First-principles data

[ωB97M-V//ωB97X-D3(BJ)] gas-phase ion-pair formation e⁻ + Si(NMe2)(OMe)3 → Si(OMe)3⁻ + NMe2⁺ (rearranged) + e⁻ (remark: not checked against measurements): thermodynamic threshold energy at 0 K = 8.68 eV
[B2GP-PLYP-D3(BJ)//ωB97X-D3(BJ)] gas-phase dissociative electron attachment e⁻ + Y(NHMe)3 → Y(NHMe)2 + NHMe⁻ (remark: not checked against measurements): thermodynamic threshold energy at 0 K = 3.42 eV
[r2SCAN-D4//ωB97X-D3(BJ)] the gas-phase dissociative electron attachment e⁻ + Sc(allyl)3 → Sc(allyl)2⁻ + allyl (remark: not checked against measurements; a ground state's spin is unsure): thermodynamic threshold energy at 0 K = 2.43 eV
[B2GP-PLYP-D3(BJ)//ωB97X-D3(BJ)] gas-phase dissociative ionization e⁻ + Ge(NMe2)2 → Ge(NMe2) + NMe2⁺ (rearranged) + 2 e⁻ (remark: not checked against measurements): thermodynamic threshold energy at 0 K = 8.66 eV
[ωB97M-V//ωB97X-D3(BJ)] the gas-phase ion-pair formation e⁻ + MnCp(CO)(OH2) → MnCp(OH2)⁻ (as loosely held pieces) + CO⁺ + e⁻ (remark: not checked against measurements; a ground state's spin is unsure): thermodynamic threshold energy at 0 K = 14.07 eV
[CCSD(T)//ωB97X-D3(BJ)] gas-phase ion-pair formation e⁻ + GaMe(OtBu) → GaMe⁺ + OtBu⁻ + e⁻ (remark: not checked against measurements): thermodynamic threshold energy at 0 K = 8.47 eV
[B2GP-PLYP-D3(BJ)//ωB97X-D3(BJ)] gas-phase ionizing electron–ZrCl3(NiPr2) collision yielding Cl + ZrCl2(NiPr2)⁺ + 2e with the ion in a rearranged structure (remark: not checked against measurements): thermodynamic threshold energy at 0 K = 11.38 eV
[ωB97M-V//ωB97X-D3(BJ)] the gas-phase dissociative electron attachment e⁻ + SbCl2(NEt2) → SbCl(NEt2)⁻ + Cl (remark: not checked against measurements): thermodynamic threshold energy at 0 K = 1.92 eV
[ωB97M-V//ωB97X-D3(BJ)] gas-phase dissociative electron attachment e⁻ + YEt2(OH) → YEt2⁻ (rearranged) + OH (remark: not checked against measurements): thermodynamic threshold energy at 0 K = 4.81 eV
[ωB97M-V//ωB97X-D3(BJ)] gas-phase dissociative electron attachment e⁻ + LaH(NMe2)2 → LaH(NMe2) + NMe2⁻ (remark: not checked against measurements): thermodynamic threshold energy at 0 K = 3.15 eV
[B2GP-PLYP-D3(BJ)//ωB97X-D3(BJ)] the gas-phase dissociative electron attachment e⁻ + CrO2(OiPr)2 → CrO2(OiPr) + OiPr⁻ (remark: not checked against measurements; the double hybrid and the other functionals disagree; spin-contaminated): thermodynamic threshold energy at 0 K = 4.21 eV
[ωB97M-V//ωB97X-D3(BJ)] gas-phase dissociative ionization e⁻ + Mg(SiMe3)2 → Mg(SiMe3) + SiMe3⁺ + 2 e⁻ (remark: not checked against measurements): thermodynamic threshold energy at 0 K = 8.42 eV